DFT results

formula  space group  case  method  remark  density of states within about 0.2 eV of the Fermi level [states/eV per atom]
TaRu3  P63/mmc  -  DFT-LDA  -  1.295
stannite Cu2CoSnSe4  -  +1.2% biaxial strain in the (110) plane  DFT (PBEsol)  doubtful: the k-mesh, or the interpolation on it, may be too coarse  0.502